Calculated properties

| compound | space group | theory | remark | result |
|---|---|---|---|---|
| AgPdSnSe₄ | No. 74 | DFT-HSE06 | - | calculated band gap with spin-orbit coupling 0.00 eV |
| Y₂Rh₃PtGa₄ | No. 115 | DFT-r2SCAN | - | mean Bader basin volume (Y) 15.6 Å³; mean Bader basin volume (Rh) 21.9 Å³; mean Bader basin volume (Pt) 22.6 Å³; mean Bader basin volume (Ga) 14.6 Å³ |
| Cs₂KTlO₃ | No. 12 | r2SCAN+rVV10 | - | volume 23.2 Å³ per atom |
| PbSn₂GeTe₄ | No. 10 | DFT-HSE06 | - | calculated band gap 0.28 eV |
| ordered Ta₀.₅Nb₂.₅Sn | No. 115 | DFT-r2SCAN | - | states at the Fermi level 1.18 per eV per atom |
| Nb₄ZnC₂S | No. 187 | DFT-r2SCAN | metallic, and in good metals electrons carry most of the heat | electronic thermal conductivity by Wiedemann Franz at 300 K 13 W/(m K); bulk over shear modulus 1.71; longitudinal sound speed 6.61 km/s; transverse sound speed 3.79 km/s; mean sound speed 4.21 km/s; Debye temperature 518 K; minimum lattice thermal conductivity 1.4 W/(m K) |
| CsAuO | I4/mmm | r2SCAN+rVV10 | - | mean Bader charge (Cs) 0.82 e; mean Bader charge (Au) 0.23 e; mean Bader charge (O) -1.05 e |
| TiTa6Mo2 | C2/m | DFT-r2SCAN | - | mean Bader charge (Ti) 1.13 e; mean Bader charge (Ta) 0.08 e; mean Bader charge (Mo) -0.80 e |
| spinel Co₂FeS₄ | - | DFT-r2SCAN | - | electron density of states mass 3.0 m_e; effective density of conduction states at 300 K 1.3e+20 per cm³; distance to the next conduction band of its spin 0.00 eV; hole mass 1.0 m_e; hole density of states mass 3.7 m_e; effective density of valence states at 300 K 1.8e+20 per cm³ |
| Fe₂RhSi | No. 216 | DFT-r2SCAN | - | permittivity at 633 nm (ε1) -3.8; permittivity at 633 nm (ε2) 31 |
| RbTl₂MnCl₅ | No. 140 | DFT-HSE06 | - | calculated least direct gap 4.02 eV; calculated band gap with spin-orbit coupling 3.78 eV |
| In₅As₃S₃ | No. 25 | GW (G0W0@r2SCAN) | - | calculated least direct gap 1.16 eV; quasiparticle weight at valence top 0.76; quasiparticle weight at conduction bottom 0.77; calculated band gap with spin-orbit coupling 1.14 eV; calculated least direct gap with spin-orbit coupling 1.14 eV |
| CsFe(HPO₄)F₂ | No. 20 | DFT-HSE06 | - | calculated least direct gap 4.34 eV |
| MnIr₃ | No. 194 | DFT-r2SCAN | - | states at the Fermi level 0.95 per eV per atom |
| Ag₂MnBr₅ | No. 8 | r2SCAN+U+rVV10 | - | largest spin moment within a sphere 4.47 μB |
| thallium dilead pentabromide | No. 140 | r2SCAN shifted to the HSE06 gap with spin–orbit coupling | - | refractive index at 589 nm (across c) 2.64; refractive index at 589 nm (along c) 2.56 |